With r2SCAN, we obtain for an extra Au atom in organosilicate glass (SiCOH) with CH2 as a quarter of its bridges (charge -1, mean over cells' lowest sites) (remark: the glass is a bond-switching model) a Bader charge of Au of -0.10 e and a net spin moment of 0.0 μB.
With r2SCAN on r2SCAN+rVV10 geometries, we obtain for a surface Au atom (bonded to 9 Au, and to Cl of the adsorbate; level with the adsorbate-free surface's top heavy atom; one of 3 alike) beside the adsorbed product of the step MoO2Cl2 → MoO2Cl* + Cl* on bare Au(111) (coverage 0.86 per nm²) (remark: the real surface's full reconstruction is left out; the product may have lower forms) a Bader atomic charge q(Au) in the electronic ground state of 0.08 e and a final-state Bader charge of Au, including the core-hole charge of 0.41 e.
With r2SCAN, we obtain for gold diffusion by exchange with a vacancy in ScAl (Pm-3m, #221) (on Sc's site, paired with a vacancy of Sc) a net Bader charge of the Au atom in the transition state of -2.28 e, a local magnetic moment on Au in the transition state of 0 μB, a relaxation volume ΔV_rel at the transition state of -6.8 Å³, a shortest Au-Sc interatomic distance at the saddle point of 2.69 Å and a shortest Au-Al interatomic distance at the saddle point of 2.85 Å.
Calculations on Au migration by the vacancy mechanism in TaN (P-6m2) (on N's site, paired with a vacancy of N) with r2SCAN yield a net Bader charge of the Au atom in the transition state of -0.97 e, a local magnetic moment on Au in the transition state of 0 μB, a relaxation volume ΔV_rel at the transition state of 21.1 Å³, a shortest Au-N interatomic distance at the saddle point of 2.10 Å and a shortest Au-Ta interatomic distance at the saddle point of 2.36 Å.
With r2SCAN, we obtain for Au migration by the vacancy mechanism in TiTaN2 (I41/amd) (an ordered alloy, on N's site, paired with a vacancy of N) a Q_Bader(Au), lowest-energy state of -1.07 e, an Au magnetic moment in the lowest-energy configuration of 0 μB, a relaxation volume Ω_rel of the lowest-energy state of 14.2 Å³, a nearest gold-titanium separation in the lowest-energy state of 2.39 Å, a nearest gold-tantalum separation in the lowest-energy state of 2.50 Å and a nearest gold-nitrogen separation in the lowest-energy state of 2.92 Å.
Calculations on an added Au atom in a-SiO2 (charge +1, mean over cells) with r2SCAN (remark: a learned potential made the glass) yield a Bader charge of Au at the migration saddle point of 0.68 e, a transition-state total magnetic moment for migration of 0.0 μB, a distance between Au and the closest neighboring atom in the activated state of migration of 2.30 Å and a network deformation energy of the glass in the activated state of the diffusion hop of 0.42 eV.